indium nitride by the RPA on the bulk modulus (on r2SCAN's orbitals) => bulk modulus by the RPA 141 GPa; vs expt.: bulk modulus = 126 GPa (wurtzite)
cubic silicon monoselenide (space group No. 225) by the RPA on the bulk modulus (on r2SCAN's orbitals) => bulk modulus by the RPA 63.3 GPa